Computed values

Calculations on gaseous MoF(OH) (name: fluoro(hydroxo)molybdenum) with binary-encounter-Bethe (BEB) theory on G0W0 levels//ωB97X-D3(BJ) (remark: not checked against measurements) yield a peak total electron-impact ionisation cross-section of 8.96 Å² and an electron energy E_max at peak ionization cross section of 86 eV. Calculations on the B–H complex (B_Al–Hᵢ) in wurtzite AlN (charge 0, spin 1/2, about Cs symmetry, nucleus: Al with 4 N at 1.88 to 1.92 Å and 1 B at 2.46 Å, 2.46 Å from the atom with the most spin, mean of 2 alike) with DD-PBE0 on HSE06 geometries (remark: this charge is never the stable one) yield a quadrupole coupling constant CQ(²⁷Al) of -2.21 MHz and a Voronoi spin population of the atom of 0.059 electrons. With RPBE//r2SCAN+rVV10, we obtain for the reaction GaH* + F* + H2(g) → GaH2* + HF(g) at a top Ga atom (originally bonded to 5 F) on (011̄2) GaF₃ at the fivefold site (A = 2.01 nm² per surface cell) (remark: not checked against measurements; a state may be metastable) a ligand-uptake reaction energy of 1.08 eV. With HSE06 ΔSCF on r2SCAN+rVV10 geometries, we obtain for a surface Ti atom (bonded to 6 O; 1.5 Å below the adsorbate-free surface's top heavy atom; Ti-O 1.83 to 2.18 Å) beside intact adsorbed ZrCl4 on hydroxylated anatase TiO₂(001) at a terminal OH coverage of 4.7 nm⁻² (adsorption density 0.78 nm⁻²) (remark: its lab check passed, but had no case like this; the real surface's full reconstruction is left out; less sure, as electrons probably drifted into a level that the hole pulls down; less sure for a transition metal in a compound) a Ti 2p3/2 CLS relative to the substrate component of 0.01 eV. Calculations on an O atom (bonded to 1 In, 1 Ga and 1 Zn; 3.17 Å from the defect) at an O vacancy holding one H (charge +1; as H on metal; the missing O was bonded to 2 In, 1 Ga and 1 Zn; nearest metals Ga at 1.6 Å, Zn at 2.1 Å, In at 2.4 Å, In at 2.5 Å and Ga at 3.2 Å) in amorphous In-Ga-Zn-O (In:Ga:Zn = 4:1:1) with HSE06 on r2SCAN geometries (remark: such values missed their lab check; a learned potential made the glass) yield a ¹⁷O quadrupole coupling constant (C_Q) of 5.40 MHz. With r2SCAN+rVV10//rev-vdW-DF2, we obtain for the reaction Rh(acac)(cod)* → Rh(CH3C(O)CHC(CH2)O)(cod)* + H* on Rh(111) precovered with 15.9 Zn per nm² (1.57 nm² cell, acac: acetylacetonate, cod: 1,5-cyclooctadiene) (remark: the same calculation in rev-vdW-DF2 missed its lab check on clean surfaces' barriers; the slab's lower magnetic state isn't used; it binds differently on the clean surface) a ΔEa,app (covered − clean), with gas-phase reference states of 3.11 eV. With HSE06, we obtain for interstitial H near the interface of amorphous La2O3 on amorphous HfO2 (5.3 Å into the amorphous La2O3 from interface 2, bonded to 1 La + 1 O at charge +1, bonded to 3 La at charge -1) (remark: one site in one model; includes a wider rearrangement of the stack; this method missed its lab check; includes rebonding) a ΔQ = (Σ mi ΔR_i²)^½ between charge states +1 and -1 of 22.2 amu^½ Å. Calculations on the elementary step (CH₃)₂NNH₂* → CH₃N(CH₂)NH₂* + H* on the Ru(0001) surface precovered by 3.1 Me-amd nm⁻² (1.59 nm² cell, Me-amd: N,N'-dimethylacetamidinate) with r2SCAN+rVV10//rev-vdW-DF2 (remark: the same calculation in rev-vdW-DF2 missed its lab check on clean surfaces' barriers; the clean surface's cell may differ in width) yield a ΔEa,app (covered − clean), with gas-phase reference states of 1.46 eV. With r2SCAN ΔSCF on r2SCAN+rVV10 geometries, we obtain for a surface O atom (bonded to 2 Zr, and to Si of the adsorbate; 0.1 Å above the adsorbate-free surface's top heavy atom) beside reacted SiMe2Cl2 (split into C2H6ClSi (on O and Zr) and Cl (on Zr)) on bare monoclinic ZrO2(-111) (coverage 0.75 per nm²) (remark: its lab check passed, but had no case like this; other products may be lower) an EB(O 1s) (adsorbate-free surface E_vac = 0, calibrated to one experimental line) of 536.22 eV, an O 1s CLS relative to the substrate component of 1.08 eV, an initial-state term of ΔEB(O 1s) relative to the substrate line of 0.31 eV and a final-state contribution to the O 1s core-level shift relative to the substrate peak of 0.77 eV. With rev-vdW-DF2, we obtain for the band of the O-H stretch of weakly hydrogen-bonded OH bonded to Si (the 3rd highest in wavenumber of 3 such; one mode per cell) at the reacting site after the step Hf-O-H* + TiCl4 → Hf-O-TiCl3* + HCl (earlier: HfCl4 binds at O-H and loses Cl as HCl, then H2O replaces the grafted group's Cl with OH, releasing HCl (three times)) on (101) surface of α-cristobalite SiO₂ with 4.9 Q³ silanols/nm² (A_cell = 1.6 nm²) (remark: such values missed their lab check in r2SCAN+rVV10; the product may have lower forms) a harm. freq. of 3466 cm⁻¹. With RPBE on rescaled r2SCAN geometries, we obtain for a freestanding 3-nm-thick (010)-oriented thin film of NiSi (Pnma, No. 62) (slab of 18 atomic layers, ordered N adlayer (3.5 atoms/nm²) on the top surface, 300 K, transport along [100]) (remark: not checked against measurements) a G_ball/W (ΔEF = -0.2 eV) of 18.3 G₀/nm, a G_ball/W (ΔEF = -0.1 eV) of 18.6 G₀/nm, a G_ball/W (ΔEF = +0.1 eV) of 21.0 G₀/nm and a G_ball/W (ΔEF = +0.2 eV) of 22.0 G₀/nm. Calculations on Si(OH)₃-OH + H2O (H₂SO₄-assisted) in water, Si-O bond cleavage (with 3 extra water molecules treated explicitly, 1 mol L⁻¹ preassembled etchant, via an associative pathway) with r2SCAN-D4/SMD//B3LYP-D4 (remark: this method missed its lab check; in ωB97M-V/SMD it lies below a neighboring minimum, so is no barrier from that side) yield a ΔG_TS1 referenced to the separate reactants (Si–O bond making and H transfer, T = 25 °C) of 49.9 kJ mol⁻¹ and a ΔG(separated reactants → TS2) at 25 °C (H transfer) of 46.1 kJ mol⁻¹. With rev-vdW-DF2, we obtain for AlH(CH₃)I adsorbed on θ-CuAl₂(101) (Al/Cu-terminated) a r(C–H) within the adsorbate of 1.10 angstrom, a r(Al–H) within the adsorbate of 1.72 angstrom and a r(Al–I) within the adsorbate of 2.90 angstrom. With optB88-vdW on rev-vdW-DF2 geometries, we obtain for an ordered monolayer of the carboxylic acid C12H24O3 (R-COOH → RCOO* + ½ H2, R = 11-hydroxyundecyl) on Al(111) (clean surface) (packing density 4.15 molecules/nm², 2 per supercell) (remark: this kind of calculation missed its lab check; such changes were mostly too negative; noisy by about 0.05 eV; a thicker slab binds a little more weakly) a ΔΦ of -2.22 eV. With r2SCAN, we obtain for an O atom (bonded to 1 In and 2 Ga; to 3 Ga without the defect; 3.99 Å from the defect) at interstitial H (charge -1; as a hydroxyl; nearest metals Ga at 2.6 Å, Ga at 2.6 Å, Ga at 2.7 Å, Ga at 2.8 Å and Ga at 3.0 Å) in a-InGaO (In:Ga = 1:5) (remark: not checked against measurements; a learned potential made the glass; metals trap two of the electrons, and in HSE06 such forms are almost never as stable as charge +1; includes a lasting rearrangement of the glass; without the cell's charged background, about 0.2 eV higher per unit of positive charge; with the core hole its sign may differ) an initial-state O 1s core-level binding energy shift relative to the O average in the defect-free film of -0.83 eV and an initial-state oxygen 1s core-electron binding energy minus that of the same atom without the defect of -1.25 eV. Calculations on interstitial C in WN (Pm-3m) (most stable site, C next to 6 W, C taken from CH4 with release of H2) with r2SCAN+rVV10 on rescaled r2SCAN geometries (remark: not checked against measurements) yield a solution energy E_sol excluding zero-point energy of 1.37 eV and a ΔE_sol (with r2SCAN ZPE correction) of 0.83 eV. With r2SCAN, we obtain for Y on Hf's site next to interstitial H in HfO2 (Pca21) (charge 0, C1 symmetry, local vibrational mode: the 2nd highest of 2, a bend or wag of H across its bond to O) a harm. freq. of 967 cm⁻¹ and a harmonic frequency ω with an O atom 0.97 Å away from the defect's H labeled as ¹⁸O instead of ¹⁶O of 964 cm⁻¹. Calculations on Al(CH₃) on Al/Ir-terminated IrAl(110) with 9.8 preadsorbed Al atoms/nm² (lateral cell area: 1.02 nm²) with r2SCAN+rVV10//rev-vdW-DF2 (remark: the same calculation in rev-vdW-DF2 missed its lab check on clean surfaces; an adsorbed state may be short-lived; the search may have missed a lower arrangement of the layer) yield a formation energy referenced to solid Al and gas-phase CH₄ and H₂ of -0.46 eV and a change in E_ads with respect to the pristine surface (positive = less strongly bound) of 0.96 eV. With PBEsol on HSE06 geometries, we obtain for the Hf–vacancy complex (Hf_Al–V_Al) in corundum (Al₂O₃) (charge -1, spin 1/2, about C1 symmetry, nucleus: O with 4 Al at 1.86 to 2.02 Å, 2.5 Å from the atom with the most spin) an isotropic ¹⁷O HFCC of -9.87 MHz, an axial component of the ¹⁷O hyperfine tensor, (A∥ − A_iso)/2 of -20.7 MHz and a Voronoi spin population of the atom of 0.127 electrons. Calculations on antipolar o-Hf₀.₅Zr₀.₅O₂ (Pbca) with 12.5% La cation substitution compensated by 3.12% vacancies on the O sublattice (epitaxial constraint: polar phase (001), biaxial strain 0%, orientation of lowest energy for this phase, 1 SQS, Hf₁₄Zr₁₄La₄O₆₂) with LDA (remark: not checked against measurements) yield a smallest pseudocubic lattice constant of 5.067 angstrom, an intermediate axis length of the pseudocubic unit cell of 5.099 angstrom and a max(apc, bpc, cpc) of 5.228 angstrom. Calculations on interstitial oxygen near the interface between amorphous Al₂O₃ and the underlying amorphous InGaZnO₄ (0.5 Å inward from interface 2 in amorphous InGaZnO₄, bonded to 1 O + 1 Zn at q = +2 and to 1 Al + 2 In + 1 Zn at q = -2) with HSE06 (remark: one site in one model; a metastable level; this method missed its lab check) yield a trap energy ET − EV for the +1/0 transition, with respect to the a-InGaZnO₄ valence band of 1.61 eV, a thermodynamic transition level (+1/0), energy below the conduction band minimum of amorphous InGaZnO₄ of 1.01 eV, a trap energy ET − EV for the +1/0 transition, with respect to the a-Al₂O₃ valence band of 1.48 eV and a thermodynamic transition level (+1/0), energy below the conduction band minimum of amorphous Al₂O₃ of 3.95 eV. Calculations on polar orthorhombic (Pca21) Hf₀.₅Zr₀.₅O₂ with Sr on 3.12% of the cation sites and compensating vacancies on 1.56% of the O sites (film orientation (111), biaxial strain -2%, one Zr₁₆Hf₁₅SrO₆₃ SQS, switching path: uniform, polar ↔ spacer layer swap) with PBEsol (remark: not checked against measurements) yield an energy barrier for polarization reversal of 43.9 meV per formula unit, an energy of the switched state relative to the initial state, with the dopant sites unchanged of 29.9 meV per formula unit and a half the switched polarization along c of 51.4 μC/cm2. With PBE0-D3(BJ)/SMD//B3LYP-D4, we obtain for the aqueous cleavage of the Hf-O bond of Hf(OH)3-OY(OH)2(H2O) (a cluster model of doped or mixed HfO2) by acid hydrolysis with H3O⁺ (hydrolysis in 1 M etchant with 3 extra explicit solvent waters) (remark: this method missed its lab check; includes the metal's uptake of water; the metal may hold too few waters; forms with a further bridge, which can be much lower, were left out) a relative Gibbs energy of the pre-reactive complex (25 °C, separated reactants as zero) of -124.1 kJ mol⁻¹. With HSE06, we obtain for interstitial H near the interface of HfO2/SiO2 on Si(001) (model 2) (0.6 Å into the Si from interface 4, the lower (001) face of Si against SiO2, bonded to 1 O at charge +1, bonded to 1 Hf + 1 Si at charge -1) (remark: one site in one model; its depth differs with its charge) an integrated spin density in charge state -1 of 0.00 Bohr magnetons, a shortest bond length of the H atom, to Si, charge state -1 of 1.465 angstrom and a q_IAO(H), charge state -1 of -0.19 e. With r2SCAN on r2SCAN+rVV10 geometries, we obtain for the adsorbed product of the step AlHMe2 → AlMe2* + H* on adsorbate-free Co (0001) facet (adsorption density 1.19 nm⁻²) (remark: the product may have lower forms) a Φ (with adsorbate) of 4.55 eV. With r2SCAN, we obtain for an O atom (bonded to 3 Ga; 2.83 Å from the defect) at an O vacancy with one H 2.3 Å away (charge -1; as H on metal; the missing O was bonded to 2 Ga and 1 Zn; the metals nearest to the vacant site are Zn at 1.2 Å, Ga at 1.7 Å, Ga at 2.5 Å, Ga at 3.0 Å and Ga at 3.1 Å) in a-GaZnO (Ga:Zn = 2:1) (remark: such values missed their lab check; a learned potential made the glass; metals trap two of the electrons) a ¹⁷O quadrupole coupling constant (C_Q) of 6.58 MHz and a quadrupolar asymmetry of 0.22. With r2SCAN, we obtain for an O atom (bonded to 3 In and 1 Ga; 3.41 Å from the defect) at an O vacancy (charge +2; the missing O was bonded to 1 In and 2 Zn; nearest metals Zn at 2.0 Å, In at 2.0 Å, Zn at 2.1 Å, Ga at 3.5 Å and In at 3.7 Å) in amorphous In-Ga-Zn-O (In:Ga:Zn = 1:2:1) (remark: such values missed their lab check; a learned potential made the glass; includes a lasting rearrangement of the glass; the sign means little, as η is near 1) a ¹⁷O quadrupole coupling constant (C_Q) of 2.20 MHz and a quadrupolar asymmetry of 1. With rev-vdW-DF2, we obtain for Hf(NH₃)F(ads) → HfF(ads) + NH₃(ads) on mixed-terminated (Hf/N) HfN(100) (remark: this method puts whole depositions too far uphill) a ΔE of reaction with adsorbates at infinite separation of 0.11 eV. With r2SCAN, we obtain for H_i at the Σ5 (210)[001] STGB in fcc Cu (H at one atom per 0.14 nm² of GB, loading along the GB normal at 0 K, no Poisson relaxation, 30-site bicrystal cell, narrowest dimension 3.6 Å, GB separation 12 Å, strain from clean bicrystal length L0, σ > 0 in tension) (remark: not fully relaxed) a normal traction at 12.75% strain of 9.7 GPa, a normal traction at 13.5% strain of 9.1 GPa and a normal traction at 15% strain of 9.7 GPa. With r2SCAN, we obtain for Mg on Si's site next to P on Si's site in 4H-SiC (P63mc) (in its lowest form at each charge) (remark: not checked against measurements) a lowest principal value of the elastic dipole tensor for q = +1, EF = E_VBM (positive = expansive) of 1.8 eV, a median eigenvalue of Pij for q = +1 and EF = Ev (positive = lattice expansion) of 6.2 eV and a highest principal component of the elastic dipole tensor, P_max (charge state +1, Fermi level at the valence band maximum, positive for expansion of the host) of 12.4 eV. Calculations on Mg_Se defect in a free-standing 2H-WSe₂ monolayer with r2SCAN+rVV10 with spin–orbit coupling (remark: such values missed their lab check) yield a (0/+1) level relative to the valence band maximum of 0.09 eV, a (0/+1) level's depth below the conduction band minimum of 1.33 eV, a (+1/0) charge transition level relative to the vacuum level of -5.00 eV, a (−1/0) level relative to the valence band maximum of 1.23 eV, a (−1/0) level's depth below the conduction band minimum of 0.18 eV and a (0/-1) charge transition level relative to the vacuum level of -3.86 eV. Calculations on the gas-phase proton-transfer reaction Ta(CH₃O)₂(CH₃)Cl₂ + CH₃OH → Ta(CH₃O)₃Cl₂ + CH₄ with transition-state theory with Eckart tunneling on ωB97M-V//ωB97X-D3(BJ) (remark: this method missed its lab check on rates) yield a decadic logarithm of the reaction rate constant in cm³ per molecule per second at 100 °C in the high-pressure limit of -15.8, a decadic logarithm of the reaction rate constant in cm³ per molecule per second at 200 °C in the high-pressure limit of -15.6, a decadic logarithm of the reaction rate constant in cm³ per molecule per second at 300 °C in the high-pressure limit of -15.5 and a decadic logarithm of the reaction rate constant in cm³ per molecule per second at 400 °C in the high-pressure limit of -15.3.